{"compound": "an O vacancy with added H near the interface of amorphous Al2O3 on amorphous InGa3Zn2O8", "system": "0.7 Å into the amorphous Al2O3 from interface 1", "method": "HSE", "remark": "one site in one model; one charge is only metastable; the passivant doesn't stay bonded at the defect; includes a wider rearrangement of the stack; this method missed its lab check", "trap energy ET − EV for the +3/+1 transition, with respect to the a-InGa3Zn2O8 valence band [eV]": 3.21}
{"compound": "V_O + 2 H near the a-HfO2/a-InGa3Zn2O8 interface", "system": "a-HfO2 side of interface 1, d = 0.2 Å", "method": "HSE", "remark": "one site in one model; one charge is only metastable; this method missed its lab check", "trap energy ET − EV for the +2/0 transition, with respect to the a-InGa3Zn2O8 valence band [eV]": 3.82}